Relaxed structures from a DFT study of the reaction O-Ge(OEt)3* + NH3 → O-Ge(NH2)(OEt)2* + EtOH (co-reactant's ligand exchange; following O-H* + Ge(OEt)4 → O-Ge(OEt)3* + EtOH; the grafted Ge is bonded to one O of the surface) on α-cristobalite SiO2(101) with 4.9 single silanols per nm²

They can include metastable forms, forms that only their symmetry keeps from distorting, and reference structures, such as a clean host or a free molecule. Many lattices were held, and may come from another functional. Learned potentials proposed many of the starting structures, and made any amorphous part.

A slab (6 C, 1 Ge, 33 H, 1 N, 67 O and 32 Si atoms), relaxed in r2SCAN+rVV10 with the first 40 atoms held:
140
Lattice="12.8567 0 0 -2.0524 12.6918 0 0 0 25" pbc="T T F"
H 7.08 2.814 6
H 3.353 5.987 6
H -0.375 9.16 6
H 8.755 12.333 6
H 1.73 0.184 6.474
H 10.859 3.357 6.474
H 7.132 6.53 6.474
H 3.405 9.703 6.474
O 5.86 1.102 7.332
O 2.133 4.275 7.332
O 11.262 7.448 7.332
O 7.535 10.621 7.332
Si 6.589 2.542 7.355
Si 2.862 5.715 7.355
Si -0.866 8.888 7.355
Si 8.264 12.061 7.355
Si 2.254 0.295 7.843
O 9.267 0.518 7.774
Si 11.383 3.467 7.843
O 5.539 3.691 7.774
Si 7.656 6.64 7.843
O 1.812 6.864 7.774
Si 3.929 9.813 7.843
O 10.941 10.037 7.774
O 0 2.816 7.898
O 9.129 5.989 7.898
O 5.402 9.162 7.898
O 1.675 12.335 7.898
Si 5.232 0.017 8.345
O 2.383 1.84 8.29
Si 1.505 3.19 8.345
O 11.512 5.013 8.29
Si 10.634 6.363 8.345
O 7.785 8.186 8.29
Si 6.907 9.536 8.345
O 4.058 11.358 8.29
O 7.806 2.577 8.414
O 4.078 5.75 8.414
O 0.351 8.923 8.414
O 9.481 12.096 8.414
Si 9.11 1.722 8.849
Si 10.777 11.237 8.847
O 10.409 2.68 8.864
Si 5.378 4.893 8.854
O 6.68 5.849 8.866
Si 1.644 8.065 8.851
O 2.956 9.012 8.869
O -0.772 12.188 8.867
O 5.266 0.628 9.839
O 1.559 3.832 9.823
O 10.673 7.015 9.818
O 6.918 10.136 9.848
O 1.384 7.497 10.34
O 10.529 10.66 10.332
O 8.953 1.154 10.353
O 5.197 4.318 10.355
O 0.173 2.093 11.203
O 9.226 5.325 11.197
Si 4.643 0.352 11.302
Si 0.918 3.53 11.266
Si 10.022 6.735 11.261
Si 6.323 9.911 11.33
O 1.848 11.607 11.288
O 5.493 8.521 11.369
O -0.139 4.698 11.62
O 9 7.922 11.638
O 3.607 1.541 11.652
O 5.337 11.138 11.697
Si -1.746 10.818 11.833
Si 9.478 1.379 11.868
Si 5.685 4.504 11.889
O 3.401 6.979 11.93
Si 1.929 7.63 11.856
O -0.28 10.157 11.9
O 10.942 0.749 12.106
O 7.172 3.904 12.107
O 9.587 2.945 12.252
Si 8.714 4.299 12.346
O 5.775 6.059 12.315
O 2.075 9.172 12.329
O -1.596 12.372 12.25
O 5.826 0.409 12.411
Si 12.503 1.071 12.352
O 2.074 3.549 12.397
O 11.189 6.714 12.379
Si 4.892 7.41 12.386
O 7.514 9.919 12.422
Si 1.221 10.552 12.357
Si -0.362 5.837 12.75
O 8.431 0.632 12.84
Si 3.388 2.683 12.781
O 4.67 3.675 12.838
O 0.922 6.819 12.835
Si 8.832 9.054 12.788
O 10.105 10.049 12.836
Si 5.128 12.305 12.796
O -0.117 1.766 13.81
O 8.912 5.005 13.807
O 1.236 11.236 13.815
O 4.942 7.916 13.922
H 9.824 5.013 14.136
H 0.786 1.695 14.157
O 3.045 2.021 14.221
O -0.719 5.126 14.174
H 8.57 7.394 14.245
O 8.647 8.357 14.244
H 4.786 8.836 14.166
H 6.486 2.497 14.301
H -0.39 4.226 14.298
O 4.998 11.633 14.263
H 1.748 10.822 14.543
H 3.636 1.328 14.575
C 6.77 2.365 15.347
H 7.626 1.682 15.385
O 5.064 0.617 15.611
H 7.104 3.332 15.732
H 6.888 8.859 15.653
O 2.956 10.477 15.691
Ge 4.038 11.867 15.704
H 2.846 7.831 15.772
H 1.212 8.511 15.867
H 4.772 2.553 16.135
C 5.606 1.846 16.158
H 5.643 8.002 16.216
N 6.104 8.902 16.302
C 2.143 8.36 16.421
H 6.796 11.324 16.386
H 8.794 0.35 16.835
C 2.722 9.678 16.872
C 6.421 12.034 17.128
H 5.89 1.679 17.202
H 6.507 8.938 17.233
O 4.981 11.989 17.165
H 1.923 7.73 17.287
H 3.673 9.538 17.395
H 2.031 10.213 17.533
C 6.923 11.699 18.51
H 8.016 11.721 18.532
H 6.588 10.703 18.809
H 6.546 12.417 19.243

A slab (6 C, 1 Ge, 33 H, 1 N, 67 O and 32 Si atoms), relaxed in r2SCAN+rVV10 with the first 40 atoms held:
140
Lattice="12.8567 0 0 -2.0524 12.6918 0 0 0 25" pbc="T T F"
H 7.08 2.814 6
H 3.353 5.987 6
H -0.375 9.16 6
H 8.755 12.333 6
H 1.73 0.184 6.474
H 10.859 3.357 6.474
H 7.132 6.53 6.474
H 3.405 9.703 6.474
O 5.86 1.102 7.332
O 2.133 4.275 7.332
O 11.262 7.448 7.332
O 7.535 10.621 7.332
Si 6.589 2.542 7.355
Si 2.862 5.715 7.355
Si -0.866 8.888 7.355
Si 8.264 12.061 7.355
Si 2.254 0.295 7.843
O 9.267 0.518 7.774
Si 11.383 3.467 7.843
O 5.539 3.691 7.774
Si 7.656 6.64 7.843
O 1.812 6.864 7.774
Si 3.929 9.813 7.843
O 10.941 10.037 7.774
O 0 2.816 7.898
O 9.129 5.989 7.898
O 5.402 9.162 7.898
O 1.675 12.335 7.898
Si 5.232 0.017 8.345
O 2.383 1.84 8.29
Si 1.505 3.19 8.345
O 11.512 5.013 8.29
Si 10.634 6.363 8.345
O 7.785 8.186 8.29
Si 6.907 9.536 8.345
O 4.058 11.358 8.29
O 7.806 2.577 8.414
O 4.078 5.75 8.414
O 0.351 8.923 8.414
O 9.481 12.096 8.414
Si 9.111 1.724 8.845
Si 1.642 8.066 8.846
Si 10.778 11.238 8.85
O 10.41 2.682 8.863
Si 5.378 4.894 8.859
O 6.681 5.849 8.866
O 2.956 9.008 8.871
O -0.772 12.19 8.867
O 5.28 0.609 9.85
O 1.558 3.831 9.823
O 10.664 7.019 9.819
O 6.931 10.112 9.851
O 8.956 1.158 10.346
O 1.339 7.5 10.327
O 10.551 10.669 10.343
O 5.196 4.344 10.37
O 0.146 2.097 11.194
O 9.185 5.358 11.199
Si 4.647 0.323 11.308
Si 0.903 3.527 11.26
Si 10.004 6.753 11.26
Si 6.301 9.923 11.324
O 1.827 11.589 11.275
O 5.469 8.534 11.397
O 3.615 1.525 11.637
O -0.151 4.698 11.61
O 8.999 7.953 11.644
O 5.345 11.191 11.607
Si 1.896 7.622 11.835
Si 9.455 1.411 11.864
Si 5.662 4.524 11.914
O 3.367 6.966 11.865
Si 11.099 10.841 11.857
O -0.295 10.181 11.983
O 10.912 0.769 12.13
O 7.149 3.933 12.141
O 9.579 2.981 12.226
O 2.061 9.157 12.325
O -1.62 12.398 12.27
Si 12.472 1.093 12.358
O 2.057 3.529 12.394
Si 8.695 4.326 12.353
O 5.735 6.08 12.363
O 11.172 6.713 12.379
Si 4.829 7.418 12.388
O 7.484 9.94 12.43
Si 1.228 10.552 12.377
O 5.789 0.344 12.459
Si -0.381 5.83 12.743
O 8.379 0.699 12.82
Si 3.377 2.664 12.763
O 4.638 3.677 12.84
O 0.903 6.812 12.828
Si 8.807 9.082 12.789
O 10.074 10.082 12.849
Si 5.143 12.291 12.783
O -0.144 1.806 13.809
O 8.915 5.026 13.814
O 1.299 11.23 13.841
O 4.758 7.961 13.916
H 0.765 1.753 14.143
H 9.828 5.018 14.139
O 3.032 1.959 14.191
O -0.73 5.109 14.164
H 4.121 8.662 14.155
O 5.194 11.531 14.187
H -0.438 4.193 14.259
H 8.562 7.438 14.276
O 8.594 8.403 14.252
H 3.445 1.104 14.381
H 1.995 10.932 14.459
H 5.856 2.017 14.606
H 0.952 8.701 15.219
H 6.66 9.606 15.264
H 2.232 7.495 15.426
O 3.31 9.93 15.399
H 7.28 1.528 15.531
C 6.264 1.926 15.614
H 5.465 8.65 15.765
Ge 4.503 11.26 15.774
C 1.66 8.276 15.934
O 3.141 12.431 15.939
H 6.336 2.933 16.039
N 5.915 9.541 15.957
H 8.957 0.468 16.305
H 7.382 11.47 16.38
C 5.393 1.044 16.488
C 2.572 9.345 16.485
H 4.393 1.483 16.58
H 1.091 7.811 16.743
H 6.346 9.511 16.875
C 6.84 12.255 16.926
H 2 10.131 16.994
O 5.471 11.907 17.135
H 3.273 8.913 17.216
H 5.82 0.967 17.493
H 10.58 0.099 18.144
C 7.484 12.492 18.272
H 9.011 0.591 18.812
H 7.453 11.586 18.883

A slab (6 C, 1 Ge, 33 H, 1 N, 67 O and 32 Si atoms), relaxed in r2SCAN+rVV10 with the first 40 atoms held:
140
Lattice="12.8567 0 0 -2.0524 12.6918 0 0 0 25" pbc="T T F"
H 7.08 2.814 6
H 3.353 5.987 6
H -0.375 9.16 6
H 8.755 12.333 6
H 1.73 0.184 6.474
H 10.859 3.357 6.474
H 7.132 6.53 6.474
H 3.405 9.703 6.474
O 5.86 1.102 7.332
O 2.133 4.275 7.332
O 11.262 7.448 7.332
O 7.535 10.621 7.332
Si 6.589 2.542 7.355
Si 2.862 5.715 7.355
Si -0.866 8.888 7.355
Si 8.264 12.061 7.355
Si 2.254 0.295 7.843
O 9.267 0.518 7.774
Si 11.383 3.467 7.843
O 5.539 3.691 7.774
Si 7.656 6.64 7.843
O 1.812 6.864 7.774
Si 3.929 9.813 7.843
O 10.941 10.037 7.774
O 0 2.816 7.898
O 9.129 5.989 7.898
O 5.402 9.162 7.898
O 1.675 12.335 7.898
Si 5.232 0.017 8.345
O 2.383 1.84 8.29
Si 1.505 3.19 8.345
O 11.512 5.013 8.29
Si 10.634 6.363 8.345
O 7.785 8.186 8.29
Si 6.907 9.536 8.345
O 4.058 11.358 8.29
O 7.806 2.577 8.414
O 4.078 5.75 8.414
O 0.351 8.923 8.414
O 9.481 12.096 8.414
Si 9.11 1.723 8.848
Si 1.643 8.064 8.844
O 10.41 2.68 8.864
Si 5.378 4.893 8.856
O 6.681 5.849 8.865
O 2.954 9.011 8.87
Si 10.784 11.239 8.854
O -0.773 12.197 8.866
O 5.252 0.624 9.84
O 1.547 3.834 9.823
O 10.657 7.02 9.819
O 6.917 10.134 9.844
O 1.357 7.475 10.318
O 8.945 1.161 10.352
O 5.195 4.329 10.36
O 10.613 10.67 10.359
O 0.115 2.128 11.209
O 9.177 5.364 11.204
Si 4.617 0.381 11.302
Si 0.877 3.556 11.256
Si 9.99 6.763 11.258
Si 6.262 9.946 11.308
O 1.788 11.652 11.326
O 5.429 8.558 11.358
O 3.588 1.592 11.616
O -0.176 4.734 11.591
O 8.982 7.966 11.63
O 5.307 11.21 11.611
Si 1.902 7.624 11.829
Si 9.427 1.408 11.878
Si 5.662 4.541 11.899
O 3.368 6.96 11.914
Si -1.746 10.868 11.891
O 10.889 0.775 12.148
O 7.139 3.936 12.145
O -0.283 10.241 12.139
O 9.554 2.978 12.241
O 5.764 6.105 12.3
O 2.074 9.171 12.258
O -1.641 12.431 12.291
O 5.78 0.442 12.421
Si 12.444 1.122 12.372
O 2.026 3.578 12.396
Si 8.683 4.332 12.359
O 11.15 6.741 12.384
Si 4.845 7.434 12.377
O 7.449 9.949 12.414
Si 1.276 10.572 12.431
Si -0.398 5.858 12.736
O 8.361 0.677 12.833
Si 3.357 2.725 12.751
O 4.617 3.735 12.838
O 0.884 6.84 12.817
Si 8.781 9.103 12.764
O 10.044 10.105 12.84
Si 5.081 12.315 12.783
O -0.179 1.838 13.824
O 8.909 5.043 13.814
O 4.865 7.966 13.901
O 1.535 11.157 13.918
H 9.822 5.026 14.138
H 0.732 1.799 14.154
O 3.013 2.016 14.179
O -0.744 5.13 14.153
H 8.585 7.449 14.247
O 8.551 8.415 14.229
H 4.264 8.69 14.227
O 4.918 11.588 14.181
H -0.445 4.216 14.253
H 3.46 1.184 14.378
H 2.275 10.746 14.425
H 7.529 11.361 14.524
H 9.725 0.312 15.117
H 2.442 7.37 15.071
H 1.194 8.627 15.143
O 3.593 9.803 15.323
H 6.971 9.253 15.383
C 7.65 11.955 15.442
H 9.796 11.798 15.46
C 1.945 8.089 15.727
H 5.664 8.355 15.75
Ge 5.026 10.941 15.821
N 6.152 9.215 16
C 8.952 11.595 16.126
H 7.027 1.277 16.326
O 6.555 11.773 16.333
C 2.93 9.05 16.351
H 8.986 10.533 16.392
H 1.424 7.528 16.508
H 5.312 1.358 16.793
H 3.671 8.493 16.948
H 6.504 9.179 16.953
H 2.431 9.744 17.032
H 9.079 12.183 17.038
C 6.333 1.259 17.171
O 4.062 11.522 17.187
H 6.549 2.126 17.803
C 4.439 12.668 17.958
H 5.466 12.565 18.319
H 3.765 12.661 18.822

A slab (6 C, 1 Ge, 33 H, 1 N, 67 O and 32 Si atoms), relaxed in r2SCAN+rVV10 with the first 40 atoms held:
140
Lattice="12.8567 0 0 -2.0524 12.6918 0 0 0 25" pbc="T T F"
H 7.08 2.814 6
H 3.353 5.987 6
H -0.375 9.16 6
H 8.755 12.333 6
H 1.73 0.184 6.474
H 10.859 3.357 6.474
H 7.132 6.53 6.474
H 3.405 9.703 6.474
O 5.86 1.102 7.332
O 2.133 4.275 7.332
O 11.262 7.448 7.332
O 7.535 10.621 7.332
Si 6.589 2.542 7.355
Si 2.862 5.715 7.355
Si -0.866 8.888 7.355
Si 8.264 12.061 7.355
Si 2.254 0.295 7.843
O 9.267 0.518 7.774
Si 11.383 3.467 7.843
O 5.539 3.691 7.774
Si 7.656 6.64 7.843
O 1.812 6.864 7.774
Si 3.929 9.813 7.843
O 10.941 10.037 7.774
O 0 2.816 7.898
O 9.129 5.989 7.898
O 5.402 9.162 7.898
O 1.675 12.335 7.898
Si 5.232 0.017 8.345
O 2.383 1.84 8.29
Si 1.505 3.19 8.345
O 11.512 5.013 8.29
Si 10.634 6.363 8.345
O 7.785 8.186 8.29
Si 6.907 9.536 8.345
O 4.058 11.358 8.29
O 7.806 2.577 8.414
O 4.078 5.75 8.414
O 0.351 8.923 8.414
O 9.481 12.096 8.414
Si 9.109 1.724 8.848
Si 1.643 8.065 8.847
Si 10.78 11.239 8.847
O 10.41 2.679 8.865
Si 5.377 4.893 8.86
O 6.682 5.848 8.866
O 2.956 9.011 8.87
O -0.772 12.192 8.867
O 5.279 0.628 9.839
O 1.552 3.839 9.82
O 10.675 7.012 9.819
O 6.919 10.111 9.858
O 1.361 7.487 10.326
O 10.555 10.673 10.342
O 8.941 1.163 10.353
O 5.195 4.338 10.37
O 0.15 2.107 11.193
O 9.198 5.339 11.197
Si 4.642 0.348 11.295
Si 0.899 3.542 11.257
Si 10.007 6.741 11.252
Si 6.3 9.908 11.336
O 1.819 11.618 11.263
O 5.497 8.508 11.418
O 3.603 1.544 11.623
O -0.162 4.707 11.612
O 8.995 7.946 11.608
O 5.331 11.156 11.657
Si 1.909 7.629 11.839
Si 9.442 1.396 11.874
Si 5.662 4.52 11.915
O 3.375 6.966 11.91
Si -1.749 10.848 11.853
O -0.285 10.2 11.99
O 10.912 0.769 12.115
O 7.149 3.927 12.138
O 9.56 2.961 12.26
O 2.06 9.173 12.294
O -1.627 12.403 12.279
O 5.798 0.386 12.427
Si 12.469 1.102 12.351
O 2.055 3.554 12.388
Si 8.692 4.32 12.358
O 5.743 6.071 12.363
O 11.163 6.722 12.383
Si 4.84 7.416 12.428
O 7.492 9.925 12.443
Si 1.244 10.574 12.372
Si -0.384 5.845 12.744
O 8.395 0.642 12.836
Si 3.369 2.679 12.754
O 4.638 3.677 12.846
O 0.897 6.826 12.821
Si 8.826 9.063 12.763
O 10.082 10.073 12.836
Si 5.109 12.285 12.802
O -0.155 1.815 13.804
O 8.917 5.044 13.808
O 1.391 11.246 13.833
O 4.663 7.985 13.924
H 0.759 1.786 14.129
H 9.828 5.021 14.137
O 3.003 1.959 14.173
O -0.734 5.13 14.168
H 8.64 7.378 14.218
O 8.649 8.345 14.216
O 4.949 11.596 14.238
H 8.033 11.762 14.244
H 3.364 1.074 14.318
H -0.428 4.22 14.276
H 5.33 8.49 14.494
H 1.951 10.712 14.464
H 3.345 9.039 14.673
H 10.519 0.605 14.984
C 8.239 12.25 15.206
H 1.591 7.275 15.342
H 7.149 9.226 15.319
O 2.923 9.673 15.286
H 10.305 11.663 15.28
H 5.486 0.563 15.581
H 0.457 8.611 15.593
N 6.184 9.377 15.619
Ge 5.738 11.155 15.746
C 9.408 11.591 15.903
O 7.075 12.252 16.049
C 1.272 8.042 16.052
H 9.217 10.53 16.09
C 2.423 8.954 16.417
H 6.082 8.944 16.534
C 5.143 0.427 16.61
H 2.267 12.4 16.602
H 0.881 7.54 16.941
H 3.244 8.385 16.871
H 9.605 12.082 16.859
H 4.767 1.387 16.975
H 2.12 9.717 17.139
O 4.672 11.316 17.119
H 7.109 0.64 17.492
C 4.217 12.626 17.498
H 3.876 12.524 18.532

A slab (6 C, 1 Ge, 33 H, 1 N, 67 O and 32 Si atoms), relaxed in r2SCAN+rVV10 with the first 40 atoms held:
140
Lattice="12.8567 0 0 -2.0524 12.6918 0 0 0 25" pbc="T T F"
H 7.08 2.814 6
H 3.353 5.987 6
H -0.375 9.16 6
H 8.755 12.333 6
H 1.73 0.184 6.474
H 10.859 3.357 6.474
H 7.132 6.53 6.474
H 3.405 9.703 6.474
O 5.86 1.102 7.332
O 2.133 4.275 7.332
O 11.262 7.448 7.332
O 7.535 10.621 7.332
Si 6.589 2.542 7.355
Si 2.862 5.715 7.355
Si -0.866 8.888 7.355
Si 8.264 12.061 7.355
Si 2.254 0.295 7.843
O 9.267 0.518 7.774
Si 11.383 3.467 7.843
O 5.539 3.691 7.774
Si 7.656 6.64 7.843
O 1.812 6.864 7.774
Si 3.929 9.813 7.843
O 10.941 10.037 7.774
O 0 2.816 7.898
O 9.129 5.989 7.898
O 5.402 9.162 7.898
O 1.675 12.335 7.898
Si 5.232 0.017 8.345
O 2.383 1.84 8.29
Si 1.505 3.19 8.345
O 11.512 5.013 8.29
Si 10.634 6.363 8.345
O 7.785 8.186 8.29
Si 6.907 9.536 8.345
O 4.058 11.358 8.29
O 7.806 2.577 8.414
O 4.078 5.75 8.414
O 0.351 8.923 8.414
O 9.481 12.096 8.414
Si 9.103 1.721 8.845
Si 5.381 4.891 8.842
O 10.409 2.672 8.866
O 6.679 5.852 8.865
Si 1.652 8.066 8.861
O 2.955 9.021 8.866
Si 10.774 11.239 8.852
O -0.77 12.184 8.869
O 5.241 0.625 9.842
O 1.568 3.806 9.835
O 10.695 7.014 9.818
O 6.92 10.174 9.83
O 8.872 1.155 10.337
O 5.212 4.268 10.32
O 10.504 10.683 10.344
O 1.479 7.516 10.376
O 9.26 5.307 11.185
Si 4.619 0.398 11.312
O 0.164 2.102 11.25
Si 0.928 3.525 11.288
Si 10.035 6.727 11.253
O 5.46 8.544 11.271
Si 6.282 9.937 11.29
O 1.802 11.664 11.351
O -0.114 4.725 11.6
O 8.997 7.913 11.599
O 3.617 1.611 11.665
O 5.296 11.157 11.666
Si 9.453 1.347 11.834
Si 5.725 4.516 11.832
Si 1.946 7.683 11.923
O -0.332 10.185 11.921
Si 11.052 10.836 11.858
O 10.908 0.682 11.951
O 7.198 3.903 12.09
O 5.844 6.093 12.137
O 9.597 2.908 12.237
O 3.427 7.084 12.161
Si 8.747 4.275 12.329
O -1.664 12.375 12.331
O 5.816 0.456 12.407
Si 12.422 1.084 12.375
O 2.077 3.571 12.431
O 11.187 6.718 12.389
Si 4.986 7.441 12.364
O 2.021 9.234 12.385
O 7.464 9.913 12.395
Si 1.153 10.604 12.398
Si -0.353 5.839 12.747
Si 8.773 9.034 12.744
O 8.428 0.605 12.841
Si 3.425 2.755 12.804
O 4.69 3.773 12.817
O 10.052 10.018 12.845
Si 5.096 12.312 12.778
O 0.909 6.848 12.851
O 12.512 1.797 13.814
O 8.965 4.977 13.793
O 5.252 7.992 13.87
O 1.082 11.276 13.866
H 9.879 4.942 14.118
H 6.182 8.095 14.123
H -0.423 4.162 14.22
O -0.704 5.087 14.152
H 8.73 7.37 14.232
O 8.432 8.287 14.157
O 4.909 11.632 14.234
O 3.244 2.127 14.28
H 6.651 2.621 14.338
H 0.18 1.273 14.531
H 3.947 1.545 14.629
H 1.674 11.008 14.607
H -0.395 12.457 14.933
H 1.309 8.677 15.111
H 3.774 9.137 15.151
H 7.812 1.724 15.335
C 6.997 2.455 15.36
N 1.152 0.443 15.505
H 6.372 9.915 15.634
O 5.205 0.813 15.691
H 7.409 3.396 15.735
Ge 4.034 11.978 15.711
H 1.844 1.123 15.803
O 2.737 10.798 15.893
H 6.883 12.339 15.927
C 1.892 8.55 16.026
C 3.137 9.4 16
H 2.171 7.496 16.095
C 5.86 1.99 16.236
H 5.071 2.746 16.286
H -1.258 12.654 16.322
H 7.961 10.138 16.363
C 6.888 10.271 16.53
C 6.568 11.725 16.779
H 1.261 8.801 16.882
H 3.716 9.281 16.923
O 5.162 11.924 17.044
H 6.197 1.769 17.254
H 6.589 9.654 17.381
H 7.079 12.098 17.672

A slab (6 C, 1 Ge, 33 H, 1 N, 67 O and 32 Si atoms), relaxed in r2SCAN+rVV10 with the first 40 atoms held:
140
Lattice="12.8567 0 0 -2.0524 12.6918 0 0 0 25" pbc="T T F"
H 7.08 2.814 6
H 3.353 5.987 6
H -0.375 9.16 6
H 8.755 12.333 6
H 1.73 0.184 6.474
H 10.859 3.357 6.474
H 7.132 6.53 6.474
H 3.405 9.703 6.474
O 5.86 1.102 7.332
O 2.133 4.275 7.332
O 11.262 7.448 7.332
O 7.535 10.621 7.332
Si 6.589 2.542 7.355
Si 2.862 5.715 7.355
Si -0.866 8.888 7.355
Si 8.264 12.061 7.355
Si 2.254 0.295 7.843
O 9.267 0.518 7.774
Si 11.383 3.467 7.843
O 5.539 3.691 7.774
Si 7.656 6.64 7.843
O 1.812 6.864 7.774
Si 3.929 9.813 7.843
O 10.941 10.037 7.774
O 0 2.816 7.898
O 9.129 5.989 7.898
O 5.402 9.162 7.898
O 1.675 12.335 7.898
Si 5.232 0.017 8.345
O 2.383 1.84 8.29
Si 1.505 3.19 8.345
O 11.512 5.013 8.29
Si 10.634 6.363 8.345
O 7.785 8.186 8.29
Si 6.907 9.536 8.345
O 4.058 11.358 8.29
O 7.806 2.577 8.414
O 4.078 5.75 8.414
O 0.351 8.923 8.414
O 9.481 12.096 8.414
Si 9.104 1.721 8.844
Si 5.381 4.892 8.843
O 10.409 2.673 8.867
O 6.679 5.852 8.865
Si 1.651 8.066 8.86
O 2.955 9.021 8.866
Si 10.774 11.239 8.852
O -0.77 12.184 8.869
O 5.24 0.626 9.841
O 1.566 3.806 9.835
O 10.694 7.015 9.817
O 6.92 10.172 9.831
O 8.872 1.154 10.335
O 5.212 4.275 10.325
O 10.511 10.684 10.346
O 1.475 7.514 10.374
O 9.258 5.31 11.185
Si 4.618 0.4 11.312
O 0.163 2.103 11.256
Si 0.927 3.527 11.289
Si 10.034 6.73 11.253
O 5.463 8.543 11.279
Si 6.282 9.938 11.292
O 1.804 11.665 11.352
O -0.117 4.726 11.6
O 8.996 7.915 11.599
O 3.614 1.612 11.663
O 5.296 11.16 11.663
Si 9.454 1.349 11.831
Si 5.724 4.518 11.838
O 10.908 0.682 11.948
Si 1.945 7.68 11.919
O -0.327 10.19 11.937
Si 11.056 10.838 11.862
O 7.198 3.905 12.093
O 9.598 2.909 12.231
O 5.841 6.094 12.154
O 3.425 7.077 12.153
Si 8.748 4.276 12.329
O -1.664 12.377 12.335
O 5.818 0.463 12.402
Si 12.42 1.085 12.377
O 2.076 3.576 12.429
O 11.186 6.721 12.389
Si 4.98 7.442 12.371
O 2.025 9.231 12.379
O 7.465 9.918 12.396
Si 1.163 10.603 12.402
Si -0.356 5.841 12.746
Si 8.774 9.037 12.745
O 8.429 0.608 12.84
Si 3.421 2.754 12.804
O 4.691 3.768 12.821
O 10.054 10.019 12.845
Si 5.097 12.317 12.773
O 0.908 6.848 12.85
O 12.502 1.791 13.82
O 8.971 4.976 13.792
O 5.228 7.999 13.878
O 1.112 11.274 13.873
H 9.888 4.944 14.111
H 6.155 8.111 14.137
H -0.427 4.165 14.221
O -0.71 5.09 14.151
H 8.725 7.373 14.232
O 8.433 8.291 14.158
O 4.909 11.638 14.229
O 3.227 2.122 14.276
H 6.688 2.636 14.318
H 0.171 1.265 14.534
H 3.933 1.545 14.63
H 1.701 10.996 14.611
H -0.364 12.49 14.911
H 1.508 8.621 15.062
H 3.922 9.176 15.34
H 7.83 1.766 15.361
C 7.009 2.491 15.351
N 1.135 0.415 15.505
H 6.49 10.014 15.631
O 5.215 0.847 15.668
H 7.404 3.442 15.719
Ge 4.055 12.019 15.708
H 1.79 1.085 15.895
O 2.773 10.828 15.927
H 6.891 12.463 15.862
C 1.983 8.56 16.044
C 3.2 9.447 16.116
C 5.852 2.035 16.206
H 5.06 2.788 16.222
H 2.278 7.519 16.201
H 8.071 10.325 16.343
H -1.299 12.551 16.262
C 6.995 10.414 16.514
C 6.614 11.858 16.734
H 1.25 8.834 16.806
O 5.206 12.003 17.022
H 3.687 9.376 17.095
H 6.164 1.835 17.236
H 6.729 9.804 17.382
H 7.125 12.275 17.608

A slab (6 C, 1 Ge, 33 H, 1 N, 67 O and 32 Si atoms), relaxed in r2SCAN+rVV10 with the first 40 atoms held:
140
Lattice="12.8567 0 0 -2.0524 12.6918 0 0 0 25" pbc="T T F"
H 7.08 2.814 6
H 3.353 5.987 6
H -0.375 9.16 6
H 8.755 12.333 6
H 1.73 0.184 6.474
H 10.859 3.357 6.474
H 7.132 6.53 6.474
H 3.405 9.703 6.474
O 5.86 1.102 7.332
O 2.133 4.275 7.332
O 11.262 7.448 7.332
O 7.535 10.621 7.332
Si 6.589 2.542 7.355
Si 2.862 5.715 7.355
Si -0.866 8.888 7.355
Si 8.264 12.061 7.355
Si 2.254 0.295 7.843
O 9.267 0.518 7.774
Si 11.383 3.467 7.843
O 5.539 3.691 7.774
Si 7.656 6.64 7.843
O 1.812 6.864 7.774
Si 3.929 9.813 7.843
O 10.941 10.037 7.774
O 0 2.816 7.898
O 9.129 5.989 7.898
O 5.402 9.162 7.898
O 1.675 12.335 7.898
Si 5.232 0.017 8.345
O 2.383 1.84 8.29
Si 1.505 3.19 8.345
O 11.512 5.013 8.29
Si 10.634 6.363 8.345
O 7.785 8.186 8.29
Si 6.907 9.536 8.345
O 4.058 11.358 8.29
O 7.806 2.577 8.414
O 4.078 5.75 8.414
O 0.351 8.923 8.414
O 9.481 12.096 8.414
Si 9.106 1.722 8.846
Si 5.381 4.892 8.848
O 10.409 2.675 8.865
O 6.68 5.851 8.865
Si 1.651 8.066 8.857
O 2.955 9.02 8.866
Si 10.775 11.239 8.85
O -0.772 12.187 8.869
O 5.224 0.634 9.841
O 1.549 3.82 9.827
O 10.681 7.012 9.82
O 6.939 10.164 9.83
O 8.904 1.154 10.342
O 5.214 4.291 10.338
O 10.518 10.679 10.343
O 1.463 7.5 10.361
O 0.138 2.123 11.25
O 9.24 5.326 11.21
Si 4.603 0.398 11.314
Si 0.906 3.548 11.276
Si 10.021 6.743 11.26
O 5.475 8.543 11.287
Si 6.287 9.942 11.285
O 1.771 11.67 11.327
O -0.137 4.741 11.601
O 8.995 7.938 11.609
O 5.305 11.178 11.605
O 3.598 1.608 11.686
Si 9.445 1.359 11.852
Si 5.718 4.529 11.859
Si 1.949 7.674 11.899
Si 11.061 10.834 11.858
O 10.906 0.704 12.029
O -0.329 10.177 11.954
O 7.187 3.906 12.116
O 3.425 7.06 12.115
O 9.59 2.922 12.243
O 5.839 6.102 12.19
O 2.043 9.229 12.337
O -1.646 12.382 12.31
O 5.802 0.424 12.402
Si 12.439 1.086 12.371
O 2.065 3.594 12.401
Si 8.733 4.286 12.351
O 11.179 6.741 12.392
Si 4.968 7.45 12.377
O 7.461 9.937 12.4
Si 1.173 10.593 12.384
Si -0.363 5.863 12.745
O 8.403 0.616 12.837
Si 3.409 2.776 12.804
O 4.678 3.774 12.833
O 0.909 6.859 12.841
Si 8.769 9.058 12.757
Si 5.093 12.291 12.759
O 10.047 10.048 12.851
O -0.235 1.783 13.824
O 8.951 4.977 13.817
O 5.139 8.029 13.884
O 1.161 11.242 13.865
H 9.863 4.952 14.145
O -0.711 5.127 14.16
H 6.034 8.246 14.178
O 8.444 8.327 14.178
O 4.951 11.542 14.174
O 3.283 2.191 14.305
H -0.373 4.228 14.269
H 8.699 7.398 14.255
H 0.337 1.288 14.474
H 2.498 1.667 14.517
H 6.036 1.725 14.484
H 1.795 10.954 14.571
H -0.139 12.268 14.908
H 1.188 8.65 15.047
H 7.393 11.735 15.161
H 7.536 1.58 15.425
N 1.341 0.215 15.469
C 6.446 1.694 15.498
H 3.636 8.763 15.525
H 6.509 3.819 15.713
O 2.801 10.655 15.847
Ge 4.269 11.632 15.784
H -1.489 12.358 15.825
H 7.876 10.275 16.041
C 1.554 8.613 16.076
C 7.684 11.346 16.14
O 5.874 0.573 16.213
C 6.087 2.957 16.238
C 2.919 9.243 16.197
H 1.9 0.474 16.278
H 5.002 3.073 16.274
H 1.608 7.562 16.369
H 8.615 11.84 16.439
H 0.832 9.117 16.724
O 5.396 10.896 16.902
H 3.298 9.179 17.221
C 6.617 11.604 17.185
H 6.481 2.938 17.257
H 6.414 12.68 17.285
H 6.941 11.243 18.165
